First-principles data

zinc-blende boron nitride, N vacancy defect (v_N), net spin 1 μB at charge 0 and 0 μB at charge -1 by HISS + one-dimensional multiphonon theory with HSE06 coupling (remark: a lower electronic state was found; other routes probably dominate; such values missed their lab check badly, and real capture can be far faster) => direct multiphonon electron capture cross-section at 300 K, charge state 0 2.1e-17 cm²
zinc-blende indium phosphide, Mg–N defect pair (Mg_In–N_P), charge -1, C3v symmetry, atom: the defect's N, with 1 Mg and 3 In as neighbours by r2SCAN => Einstein frequency along the stiffest axis (all other atoms fixed) 441 1/cm, single-atom vibrational frequency along the axis of intermediate stiffness with all other atoms frozen 441 1/cm, lowest vibrational wavenumber from the single-atom partial Hessian (all other atoms frozen) 426 1/cm
amorphous In-Zn oxide (In:Zn = 1:5), O atom (bonded to 4 Zn; 3.04 Å from the defect) at interstitial H (charge -1; as H on metal; nearest metals Zn at 1.7 Å, In at 1.9 Å, Zn at 2.7 Å, Zn at 2.8 Å and Zn at 3.0 Å) by HSE06 on r2SCAN geometries (remark: such values missed their lab check; a learned potential made the glass; usually not the lowest form at this charge; includes a lasting rearrangement of the glass) => ¹⁷O NMR quadrupolar coupling parameter C_Q 2.44 MHz
bare (101) surface of anatase TiO₂, ordered monolayer of the thiol C11H25NS (R-SH → RS* + H*, R = 11-aminoundecyl, H* on a surface anion), 2.58 molecules per nm², 1 per cell by BEEF-vdW on rev-vdW-DF2 geometries (remark: not checked against measurements; protons moved, so the layer isn't quite the equation's product) => grafting energy per molecule from the vapour onto the ungrafted surface (favourable when negative) -1.33 eV
baddeleyite-type hafnium oxide, Ba–F defect pair (Ba_Hf–F_O), charge -1, on the O site with 3 Hf at 2.04 to 2.14 Å by r2SCAN (remark: such values missed their lab check, which had only other elements; the frozen core may make Hf's shifts 10 to 20% too large) => Hf 4f initial-state CLS (binding-energy scale, perfect-crystal reference) of one atom at a distance of 2.7 Å from the defect centre 0.04 eV, Hf 4f initial-state CLS (binding-energy scale, perfect-crystal reference) of one atom at a distance of 3.1 Å from the defect centre 0.10 eV
rutile SnO₂(110) bearing terminal and bridging OH at 4.7 and 4.7 nm⁻² respectively, C atom (in C2H6GaO; bonded to 2 H, C and Ga) of the adsorbed product of the step O-GaEt2* + H2O → O-GaEt(OH)* + C2H6 (earlier: GaEt3 binds at O-H and loses Et as C2H6), coverage 0.78 per nm² by PBEsol ΔSCF on r2SCAN+rVV10 geometries (remark: its lab check passed, but had no case like this; the product may have lower forms) => C 1s binding energy (referenced to the vacuum level of the adsorbate-free surface, calibrated to one measured line) 289.35 eV
amorphous In-Ga-Zn-O (In:Ga:Zn = 10:1:1), interstitial H (charge -1; with two electrons trapped on metals) by r2SCAN (remark: not checked against measurements; a learned potential made the glass; without the cell's charged background, about 0.2 eV higher per unit of positive charge; with the core hole its sign may differ; most sites may ionize in a larger cell; some sites aren't minima in HSE06; most sites include a lasting rearrangement of the glass; most sites are probably less stable than at charge +1) => average over 30 defect sites of the mean initial-state O 1s core-level binding-energy shift of non-hydroxyl O atoms within 4 Å of the defect, relative to the same atoms without the defect -0.03 eV, lowest of 30 per-site averages of the initial-state O 1s XPS binding energy shift for non-hydroxyl oxygen within 4 Å of the defect, with respect to the same atoms in its absence -0.18 eV, initial-state O 1s binding energy shift (averaged over non-hydroxyl O within 4 Å of the defect, relative to the same atoms in the defect-free structure, maximum of 30 sites) 0.19 eV
Ni(iPr-amd)2* → Ni(CH₃CH(CH₂)NC(CH₃)NCH(CH₃)CH₃)(iPr-amd)* + H* on Al/Ni-terminated NiAl(110) in the presence of 4.9 preadsorbed C₂H₅ per nm², 1.64 nm² cell, iPr-amd: N,N'-diisopropylacetamidinate by RPBE//rev-vdW-DF2 (remark: the barrier may be too high, as the path starts above the reactants' lowest state; the reactant is unbound in this method, so this means little) => activation barrier relative to the adsorbed reactant 3.41 eV